First-principles data

Compound & Space group & Functional & Largest lasting moment of a d shell in the paramagnet [μB] & Largest instantaneous moment of a d shell [μB] \\
\hline
AuAgRuO$_5$ & Imm2 & PBEsol+DMFT & 0.006 & 1.509 \\
MoSrF$_6$ & Fm-3m & PBEsol+DMFT & 1.850 & 2.076 \\